| formula | system | theory | remark | energy of the final state relative to the neutral dangling bond alone and H2S in the gas [eV] |
|---|---|---|---|---|
| •Si≡N3 defect near the interface of Si₃N₄ on polar-face GaN | 1.0 Å into the amorphous Si3N4 from interface 2, the N face, (000-1), of GaN against Si3N4, total charge 0, reaction: Si• + H2S → Si-SH + H | RPBE | one path at one site in one model; the bonds that change differ from those named; the end was held apart, and is no minimum; the path dips below its end; not checked against measurements | 2.54 |
| a Si dangling bond (backed by one Ge, one O and one Si) near the interface of HfO2/SiO2 on Si0.75Ge0.25(001) strained to Si | 0.6 Å into the Si0.75Ge0.25 from interface 1, the upper (001) face of Si0.75Ge0.25 against SiO2, total charge 0, reaction: Si• + H2S → Si-SH + H | HSE | one path at one site in one model; the released atom ends up bonded, not free; an end point may not be fully relaxed; the path dips below its end; not checked against measurements | 1.01 |